a-SiO2 (4.1 OH/nm²), reaction O-H* + Cu(dmap)2 → O-Cu(dmap)* + Hdmap (Cu(dmap)2 = bis(1-dimethylamino-2-propoxo)copper) at a full inhibitor layer of (dimethylamino)trimethylsilane (bound by SiMe3(NMe2) + H* → SiC3H9* + C2H7N; 2.8 per nm²), less one molecule per cell,, 1.45 nm² cell, gas at 10 Pa
functional: transition-state theory on ωB97M-V//r²SCAN+rVV10
remark: not checked against measurements; an unconfirmed saddle; one patch of a glass that a learned potential made; the slab has a lower form; with estimated vibrations
Arrhenius activation energy of the reaction from the adsorbed state (250 °C): 0.77 eV
log10 of the rate constant of the reaction from the adsorbed state in s⁻¹ (250 °C): 4.5
log10 of the reaction probability per collision (250 °C): -3.7

clean W(110) surface, reaction MoCl5 → MoCl5* (between the inhibitors) at a full inhibitor layer of butanethiol (bound by BuSH → C4H9S* + ½ H2; 6.1 per nm²), less one molecule per cell,, 1.48 nm² cell, gas at 10 Pa
functional: transition-state theory on optB88-vdW//r²SCAN+rVV10
remark: not checked against measurements; from a constrained structure, not a true saddle; the inhibitors move aside, over an unknown barrier; the reference layer relaxed to a lower form; the top may be a constrained point on the way into the layer; with estimated vibrations
log10 of the reverse rate constant in s⁻¹ (400 °C): -5.2
log10 of the reaction probability per collision (400 °C): 0.0